Calculated properties

* InGaAs2(001) contacted by V2C: r2SCAN meta-GGA interfacial energy γ 1.18 J/m2